Simulation summary

We ran r2SCAN+rVV10 and r2SCAN on MgGeSe3 (P21/m) and found that its strongest infrared line is 290 cm-1, its strongest infrared line's intensity is 276 km/mol, its total infrared intensity is 1302 km/mol and its highest polar longitudinal frequency is 343 cm-1. When negative charge carriers (e⁻) in Sr2Bi2O7 (Imma) is calculated with r2SCAN with spin–orbit coupling (remark: The undoped crystal's own electrons and holes change the coefficient by 10 μV/K or more up to 10¹⁸ per cm³ at 900 K, and the second set's often at heavier doping and lower temperature too. Those values hang on the gap, and on giving electrons and holes the same relaxation time. r2SCAN usually makes a gap too narrow. HSE06 gives these bands a gap of 1.71 eV), the Seebeck coefficient at 900 K (doping 1e+18 per cm³) is -410 μV/K, the Seebeck coefficient at 900 K (doping 1e+19 per cm³) is -293 μV/K and the Seebeck coefficient at 900 K (doping 1e+20 per cm³) is -125 μV/K. When MgZnSeS (P3m1) is calculated with r2SCAN meta-GGA (remark: signs depend on the cell's orientation), the Pockels coefficient (r22) is 1.48 pm/V, the Pockels coefficient (r33) is 0.51 pm/V, the Pockels coefficient (r13) is -0.48 pm/V and the Pockels coefficient (r51) is -0.28 pm/V. When Ca2LaMn2O7 (Cmcm) is calculated with r2SCAN+U, the net moment is 0.0 μB/atom.